DFT results

Crystal & Space group & Case & Method & Remark & Result \\
\hline
Si(111) with a full monolayer of atomic H in atop positions & - & ordered monolayer of the alkyne C12H5F17 (Si-H* + R-C≡CH → Si-CH=CHR*, R = 1H,1H,2H,2H-perfluorodecyl) & rev-vdW-DF2 & not checked against measurements; a small difference, which magnifies errors & ΔE_rxn per additional molecule for a coverage change from 2.23 to 2.61 nm⁻² (exothermic if negative) -2.5 eV; ΔE_rxn per additional molecule for a coverage change from 2.61 to 3.13 nm⁻² (exothermic if negative) -3.3 eV \\
GaAs & F-43m & CTB on (111), a rotation twin, under 2% compressive biaxial strain in the plane & r²SCAN & not checked against measurements & fault energy per unit area 17.8 mJ/m² \\
gaseous W(PF3) & - & name: (trifluorophosphine)tungsten & B2GP-PLYP-D3(BJ)//ωB97X-D3(BJ) & the singlet is spin-contaminated, so the true gap may differ much; a ground state's spin is unsure & electronic energy of the singlet state with respect to the quintet state 0.26 eV \\
free pair of neutral thallium atoms & - & lowest electronic state found & scalar-relativistic r2SCAN & - & energy of the highest occupied orbital at an internuclear distance of 1 Å -7.88 eV; energy of the highest occupied orbital at an internuclear distance of 1.1 Å -6.63 eV; energy of the highest occupied orbital at an internuclear distance of 1.2 Å -5.68 eV; energy of the highest occupied orbital at an internuclear distance of 1.3 Å -5.02 eV; energy of the highest occupied orbital at an internuclear distance of 1.4 Å -5.38 eV; energy of the highest occupied orbital at an internuclear distance of 1.5 Å -5.54 eV \\
decomposition of the MoF adsorbate to Mo and F adatoms on silicon-terminated tetragonal MoSi2(112) & - & - & RPBE//rev-vdW-DF2 & this method puts whole depositions too far uphill & reaction energy for separately adsorbed reactants and products 0.11 eV \\
Ni & Fm-3m & H migration by the interstitial mechanism, ferromagnetic, no tunneling, under 1 bar of H2, as if the solution stayed dilute and no compound formed & PBEsol + harmonic transition-state theory on rescaled RPBE geometries and vibrations & the same calculation in RPBE missed its lab check on activation energies; beyond the dilute limit, so only a formal value & log₁₀ of the permeability Φ (atoms m⁻¹ s⁻¹) at 100 °C 14.0 \\
isolated neutral He–Ne atom pair & - & lowest electronic state found, relative to the separate atoms & scalar-relativistic r2SCAN & this method missed its lab check on noble gases' repulsion below 80 eV & interaction energy at a separation of 0.05 Å 4238.1 eV; interaction energy at a separation of 0.07 Å 2733.0 eV; interaction energy at a separation of 0.1 Å 1661.2 eV; interaction energy at a separation of 0.125 Å 1185.3 eV; interaction energy at a separation of 0.15 Å 880.1 eV; interaction energy at a separation of 0.2 Å 521.2 eV \\
gaseous SnH(NMe2)2⁻ & - & singlet, anion of: bis(dimethylamido)hydridotin & ωB97X-D3(BJ) & - & Hirshfeld partial charge on tin 0.04 e; Hirshfeld (stockholder) charge of the terminal H directly attached to the central Sn -0.19 e; lowest Hirshfeld charge on a single dimethylamido ligand -0.43 e; maximum Hirshfeld charge among the dimethylamido ligands -0.42 e \\
isolated neutral Zr–Sn atom pair & - & lowest electronic state found, the interaction energy over the bare nuclei's repulsion & scalar-relativistic r2SCAN & not checked against measurements; r2SCAN's free Zr atom has a configuration that isn't the lowest in CCSD(T) & V(r)/[Z₁Z₂e²/(4πε₀r)] at a separation of 1.1 Å 0.00594; V(r)/[Z₁Z₂e²/(4πε₀r)] at a separation of 1.2 Å 0.00437; V(r)/[Z₁Z₂e²/(4πε₀r)] at a separation of 1.3 Å 0.00320; V(r)/[Z₁Z₂e²/(4πε₀r)] at a separation of 1.4 Å 0.00233; V(r)/[Z₁Z₂e²/(4πε₀r)] at a separation of 1.5 Å 0.00167; V(r)/[Z₁Z₂e²/(4πε₀r)] at a separation of 1.6 Å 0.00117 \\
a free-standing (101) film of 8 cation layers cut from non-polar orthorhombic (Pbcn) ZrO2 & - & indexed on a 5.0 × 5.6 × 5.2 Å cell, with 3 H2O taken up on each face per 41 Å² cell & r2SCAN on r2SCAN+rVV10 geometries & not checked against measurements; the Pbcn crystal isn't quite a minimum & E_rel w.r.t. monoclinic P21/c bulk and H2O(g) at 0 K 73.9 meV per cation \\
bare Co(0001) & - & ordered monolayer of the phosphonic acid C2H7O3P (R-PO(OH)2 → RPO3H* + ½ H2, R = ethyl), 3.17 molecules per nm², 1 per cell & rev-vdW-DF2 & - & mean count of surface attachment bonds 2 per molecule; average O–Co bond length (molecule–surface) 2.01 angstrom \\
gaseous CuC14H25N2O in the saturated vapor over solid Cu2(C14H25N2O)2 (C14H25N2O has SMILES COC(=NC1CCCCC1)[N-]C1CCCCC1) & - & molecular crystal, space group P21/c, 2 formula units per primitive cell & r2SCAN-D4//rev-vdW-DF2 & the same calculation in rev-vdW-DF2 missed its lab check on differences between like compounds; melting and decomposition are ignored; this method overstates metal-organics' vapor pressures, on average over tenfold; a very soft mode may overstate the entropy and pressure & mol. frac. at temp. where VP is 1 Torr 5.9e-21 \\